Compound & Space group & Case & Theory & Remark & Result \\
\hline
AlH$_{3}$Cl adsorbed on the Mo(110) surface & - & - & r²SCAN+rVV10//rev-vdW-DF2 & the same calculation in rev-vdW-DF2 missed its lab check; a bond is so stretched that an adsorbate may be little more than its pieces; some starts fell apart, so it may be short-lived & formation energy relative to Al(s), HCl(g) and H$_{2}$(g) -3.80 eV \\
Al(N(CH3)2)(Me-amd) adsorbed on Al/Ir-terminated IrAl(110) & - & Me-amd: N,N'-dimethylacetamidinate & RPBE//rev-vdW-DF2 & the same calculation in rev-vdW-DF2 missed its lab check & E$_{f}$ (vs. Al(s), CH$_{4}$(g), NH$_{3}$(g), H$_{2}$(g)) 5.10 eV \\
amorphous indium zinc oxide (In:Zn = 1:2 in atomic ratio) with interstitial fluorine & - & fluoride site at q = -1, F–Zn bond lengths 1.98, 2.10 and 2.24 Å, E$_{F}$ at the CBM, referenced to ½F$_{2}$ & HISS & a learned potential made the glass; not checked against measurements; one site in one model; includes a lasting rearrangement of the glass & formation energy of the defect in the -1 charge state -3.34 eV \\
BCl adsorbed on the Ir(111) surface & - & - & RPBE//rev-vdW-DF2 & the same calculation in rev-vdW-DF2 missed its lab check & formation energy w.r.t. BH$_{3}$(g) + HCl(g) + H$_{2}$(g) -2.51 eV \\
CHCO adsorbed on the Ru(0001) surface & - & - & optB88-vdW//rev-vdW-DF2 & the same calculation in rev-vdW-DF2 missed its lab check & formation energy w.r.t. CH$_{4}$(g) + H$_{2}$O(g) + H$_{2}$(g) 2.13 eV \\
CHCHCCH adsorbed on Rh(211) & - & - & r²SCAN+rVV10//rev-vdW-DF2 & the same calculation in rev-vdW-DF2 missed its lab check; the slab's lower magnetic state isn't used & E$_{f}$ (vs. CH$_{4}$(g), H$_{2}$(g)) 3.77 eV \\
SiHI$_{2}$ on the mixed cobalt/silicon-terminated CoSi$_{2}$ (110) surface & - & - & rev-vdW-DF2 & this method missed its lab check; some starts fell apart, so it may be short-lived & formation energy w.r.t. HI(g) + SiH$_{4}$(g) + H$_{2}$(g) -2.96 eV \\
BHN(C(CH$_{3}$)(NCH(CH$_{3}$)$_{2}$))(CH(CH$_{3}$)$_{2}$)* on Cu(111) & - & - & rev-vdW-DF2 & this method missed its lab check & formation energy with BH$_{3}$(g), NH$_{3}$(g), CH$_{4}$(g) and H$_{2}$(g) as reference species 4.68 eV \\
CH$_{2}$CHCH adsorbed on the Ni(111) surface & - & - & r²SCAN+rVV10//rev-vdW-DF2 & the same calculation in rev-vdW-DF2 missed its lab check & E$_{f}$ (vs. CH$_{4}$(g), H$_{2}$(g)) 2.77 eV \\
osmium (Os) & P6$_{3}$/mmc & neutral monovacancy (V$_{\mathrm{Os}}$) & RPBE on r²SCAN geometries & not checked against measurements & defect formation energy 3.08 eV \\
low-density amorphous InGaZnO$_{4}$ (mass density 5.53 g/cm³) containing an O_i defect & - & at a site where it rests at charge 0 as a peroxide ion, with O bonded to Ga at 1.86 Å, and O bonded to Zn at 2.12 Å, Zn at 2.14 Å, In at 2.22 Å, Fermi level at the conduction band minimum, against ½O2 & DD-PBE0 & a learned potential made the glass; not checked against measurements, and a related check on crystals missed; a single hole may be bound too weakly; one site in one model & formation energy of the defect in the -1 charge state 0.30 eV \\
amorphous indium zinc oxide (In:Zn = 1:5 in atomic ratio) with interstitial fluorine & - & at a site where it rests at charge -1 as a fluoride ion, with F bonded to Zn at 2.03 Å, Zn at 2.13 Å, Zn at 2.46 Å, Zn at 2.47 Å, In at 2.63 Å, Fermi level at the conduction band minimum, against ½F2 & r2SCAN & a learned potential made the glass; not checked against measurements; one site in one model; includes a lasting rearrangement of the glass & formation energy of the defect in the -1 charge state -2.65 eV \\
amorphous gallium zinc oxide (Ga:Zn = 5:1 in atomic ratio) with interstitial chlorine & - & at a site where it rests at charge -1 as a chloride ion, with Cl bonded to Ga at 2.38 Å, Ga at 2.44 Å, Zn at 2.82 Å, Fermi level at the conduction band minimum, against ½Cl2 & DD-PBE0 & a learned potential made the glass; not checked against measurements; one site in one model & formation energy of the defect in the -1 charge state -1.91 eV \\
O-site Cl dopant in amorphous InGaZnO (In/Ga/Zn = 2/2/1) & - & on a threefold O site with Ga (1.83, 1.87 Å) and In (2.19 Å) neighbors in the defect-free host, Fermi energy at the conduction band edge, with respect to ½Cl$_{2}$ and ½O$_{2}$ & DD-PBE0 & a learned potential made the glass; not checked against measurements; one site in one model & formation energy of the defect in the +1 charge state 3.48 eV; formation energy of the defect in the -1 charge state 3.23 eV \\
near-interfacial V_O in an amorphous ZrO$_{2}$/Al$_{2}$O$_{3}$ bilayer, both layers amorphous & - & a-Al$_{2}$O$_{3}$ side, 4.2 Å from interface 2, site with 3 Al nearest neighbors, Fermi level at the valence band maximum of a-ZrO$_{2}$, O$_{2}$ molecule reference & HISS & one site in one model; not checked against measurements & formation energy, charge state +1 2.60 eV; formation energy, charge state 0 6.73 eV \\
CH3CH2C adsorbed on N-terminated ε-TaN(10-11) & - & - & optB88-vdW//rev-vdW-DF2 & the same calculation in rev-vdW-DF2 missed its lab check & E$_{f}$ (vs. CH$_{4}$(g), H$_{2}$(g)) 1.22 eV \\
CH$_{3}$CH(CH$_{3}$)NCCHN on the mixed aluminum/cobalt-terminated CoAl (110) surface & - & - & rev-vdW-DF2 & this method missed its lab check & formation energy w.r.t. CH$_{4}$(g) + NH$_{3}$(g) + H$_{2}$(g) 4.37 eV \\
acac adsorbed on Si-terminated PtSi(011) (axes b < a < c) & - & acac: acetylacetonate & optB88-vdW//rev-vdW-DF2 & the same calculation in rev-vdW-DF2 missed its lab check & formation energy w.r.t. CH$_{4}$(g) + H$_{2}$O(g) + H$_{2}$(g) 3.16 eV \\
Al(acac) adsorbed on Al/Rh-terminated RhAl(110) & - & acac: acetylacetonate & optB88-vdW//rev-vdW-DF2 & the same calculation in rev-vdW-DF2 missed its lab check & E$_{f}$ (vs. Al(s), CH$_{4}$(g), H$_{2}$O(g), H$_{2}$(g)) 1.65 eV \\
O$_{2}$ molecule at an interstitial site in amorphous InGaZnO with an In:Ga:Zn ratio of 3:1:1 & - & mean of sites neighboring voids, ε$_{F}$ at the CBM, chemical potential set by O$_{2}$ gas & HISS & a learned potential made the glass; not checked against measurements, and a related check on crystals missed; without dispersion & formation energy of the defect in the 0 charge state 0.87 eV; formation energy of the defect in the -1 charge state 0.08 eV; formation energy of the defect in the -2 charge state -0.38 eV \\
Nb(CO)$_{3}$ on the Si-terminated (10$\bar{1}$2) surface of NbSi$_{2}$ & - & - & rev-vdW-DF2 & this method missed its lab check & E$_{f}$ (vs. Nb(s), CH$_{4}$(g), H$_{2}$O(g), H$_{2}$(g)) 3.96 eV \\
O-site F dopant in amorphous InGaZnO (In/Ga/Zn = 1/3/6) & - & original O coordination: 1 Ga at 1.85 Å, 2 Zn at 1.96 and 2.05 Å, 1 In at 2.63 Å, electron chemical potential at the CBM, referred to half a molecule each of F$_{2}$ and O$_{2}$ & HSE06 & a learned potential made the glass; not checked against measurements; one site in one model & formation energy of the defect in the +1 charge state -0.46 eV; formation energy of the defect in the -1 charge state 0.36 eV \\
SiH$_{3}$SiH$_{2}$ on Co/Si-terminated CoSi(100) with 12.8 preadsorbed Si atoms per nm² & - & slab cell with a surface area of 1.17 nm² & r²SCAN+rVV10//rev-vdW-DF2 & the same calculation in rev-vdW-DF2 missed its lab check on clean surfaces; the slab's lower magnetic state isn't used & E$_{f}$ (vs. SiH$_{4}$(g), H$_{2}$(g)) -0.60 eV; E$_{ads}$ − E$_{ads}$(clean surface), positive if weaker 2.20 eV \\
SiCl$_{2}$OH adsorbed on the Si-terminated (112) surface of tetragonal WSi$_{2}$ & - & - & r²SCAN+rVV10//rev-vdW-DF2 & the same calculation in rev-vdW-DF2 missed its lab check; some starts fell apart, so it may be short-lived & formation energy with H$_{2}$O(g), SiH$_{4}$(g), HCl(g) and H$_{2}$(g) as reference species -3.86 eV \\
O-O dimer formed by self-trapped holes (peroxide, defect charge +2) in an amorphous oxide with cation ratio In:Ga:Zn = 2:3:1 & - & on atoms within a few Å of an O site at the top of the valence band, originally bonded to Ga at 1.90 Å, Zn at 1.96 Å, In at 2.09 Å, Fermi level at the conduction band minimum, against the perfect film & HISS & a learned potential made the glass; not checked against measurements, and a related check on crystals missed; one site in one model & formation energy of the defect in the +2 charge state 4.65 eV \\
interstitial H near the interfaces of the Si(001)/SiO$_{2}$/Hf$_{0.5}$Zr$_{0.5}$O$_{2}$ stack & - & 6.5 Å into the Si from interface 1, the upper (001) face of Si against SiO2, bonded to 2 Si at charge +1, bonded to 1 Si at charge -1, Fermi level at the VBM of Si, against H2 molecules & HSE06 & one site in one model; not checked against measurements & formation energy, charge state 0 1.73 eV; formation energy, charge state -1 2.41 eV \\
SiHCl$_{2}$ on Si-terminated tetragonal MoSi$_{2}$(112) with 9.7 preadsorbed N atoms per nm² & - & slab cell with a surface area of 1.24 nm² & RPBE//rev-vdW-DF2 & the same calculation in rev-vdW-DF2 missed its lab check on clean surfaces; the surface itself rearranges; the layer has a lower arrangement that the search missed; may include a further rebuilding of the surface & formation energy w.r.t. HCl(g) + SiH$_{4}$(g) + H$_{2}$(g) -1.74 eV \\
SiHI adsorbed on Si-terminated Mo3Si(110) & - & - & RPBE//rev-vdW-DF2 & the same calculation in rev-vdW-DF2 missed its lab check & formation energy w.r.t. SiH$_{4}$(g) + HI(g) + H$_{2}$(g) -1.19 eV \\
amorphous gallium zinc oxide (Ga:Zn = 1:5 in atomic ratio) with interstitial fluorine & - & fluoride site at q = -1, F–Zn bond lengths 2.02, 2.04 and 2.37 Å, E$_{F}$ at the CBM, referenced to ½F$_{2}$ & HISS & a learned potential made the glass; not checked against measurements; one site in one model; includes a lasting rearrangement of the glass & formation energy of the defect in the -1 charge state -4.27 eV \\
interstitial H near the a-HfO$_{2}$/a-InGaZnO$_{4}$ interface & - & host a-HfO$_{2}$, depth from interface 1: 1.3 Å, bonded neighbors: 1 O at q = +1, 2 Hf at q = -1, Fermi level: VBM of a-InGaZnO$_{4}$, reservoir: H$_{2}$ molecules & HISS & one site in one model; includes a wider rearrangement of the stack; its depth differs with its charge; not checked against measurements & formation energy, charge state -1 4.62 eV \\
interstitial O in amorphous In-Ga oxide (In:Ga = 1:1) & - & at a site where it rests at charge 0 as a peroxide ion, with O bonded to Ga at 1.89 Å, In at 2.21 Å, and O bonded to In at 2.15 Å, Ga at 2.27 Å, In at 2.37 Å, Fermi level at the conduction band minimum, against ½O2 & r2SCAN & a learned potential made the glass; not checked against measurements, and a related check on crystals missed; a single hole may be bound too weakly; one site in one model & formation energy of the defect in the -1 charge state 0.47 eV \\
near-interfacial V_O in an amorphous Al$_{2}$O$_{3}$/InGa$_{3}$Zn$_{2}$O$_{8}$ bilayer, both layers amorphous & - & z = 0.8 Å into a-InGa$_{3}$Zn$_{2}$O$_{8}$ (z = 0 at interface 2), bonding neighbors: 1 Al, 2 Ga, E$_{F}$ = 0 at the a-InGa$_{3}$Zn$_{2}$O$_{8}$ VBM, O$_{2}$ molecules as chemical potential reference & HSE06 & one site in one model; not checked against measurements & formation energy, charge state 0 4.92 eV \\